compound & symmetry & case & functional & result \\
\hline
perovskite dysprosium orthoferrite & - & neutral O-site vacancy, O-rich chemical potentials & r2SCAN+U & defect formation energy 5.05 eV \\
Mn11Ge8 & Pnma, #62 & (100) slab & RPBE & RPBE-calculated nitrogen adsorption energy ΔE_N* -0.72 eV \\